{"compound": "a-InGaO (In:Ga = 2:1)", "system": "In atom (bonded to 5 O; 3.82 Å from the defect) at interstitial H (charge -1; as H on metal; nearest metals In at 2.0 Å, In at 2.0 Å, Ga at 3.0 Å, Ga at 3.2 Å and In at 3.5 Å)", "method": "DFT-r2SCAN", "remark": "such values missed their lab check, which had only other elements; a learned potential made the glass; usually not the lowest form at this charge; includes a lasting rearrangement of the glass", "¹¹⁵In quadrupolar coupling constant C_Q [MHz]": -132, "ηQ": 0.45}
{"compound": "amorphous In-Zn oxide (In:Zn = 1:3)", "system": "In atom (bonded to 5 O; 3.53 Å from the defect) at interstitial H (charge -1; as H on metal; nearest metals Zn at 1.6 Å, Zn at 1.7 Å, Zn at 2.7 Å, In at 2.9 Å and Zn at 3.2 Å)", "method": "DFT-r2SCAN", "remark": "not checked against measurements; a learned potential made the glass; usually not the lowest form at this charge; includes a lasting rearrangement of the glass; without the cell's charged background, about 0.2 eV higher per unit of positive charge; with the core hole its sign may differ", "initial-state In 1s core-level shift (CLS) from the mean In binding energy in the defect-free film [eV]": 0.17, "In 1s binding energy shift in the initial-state approximation, relative to the same atom without the defect [eV]": 0.08}